DFT results

| formula | case | theory | remark | thermodynamic transition level ε(+2/0) relative to the 4H-SiC valence band maximum [eV] |
|---|---|---|---|---|
| C replacing Si near the SiO₂/4H-SiC interfaces on both polar faces (model 3) | 0.8 Å into 4H-SiC from interface 1, the Si face (0001) against SiO₂, site bonded to 3 C + 1 O | HISS | one site in one model; its rebonding leaves an atom further out short of a bond; the same calculation in HSE06 missed its lab check | 0.42 |